Simulation summary

ZrRbFr2OF5 in I4mm | r2SCAN shifted to the HSE06 gap | refractive index at 589 nm (across c): 1.58 | refractive index at 589 nm (along c): 1.65
NbOIBrCl in C2 | r2SCAN+rVV10 shifted to the HSE06 gap | refractive index at 589 nm (at 19° from c): 2.53 | refractive index at 589 nm (along b): 2.67 | refractive index at 589 nm (at 13° from a): 3.18